Computed values

Compound  Space group  Method  Remark  Electronic DOS in a window of about ±0.2 eV centered on the Fermi energy [states/eV per atom]  Average band velocity magnitude at E_F [10⁵ m/s]  Relative total energy (I4/mmm phase taken as zero) [meV per atom]
cubic BaO2 (barium dioxide)  No. 225  optPBE-vdW  doubtful: a missing or small moment may come from starting with too little spin, or none  3.184  1.083  804.7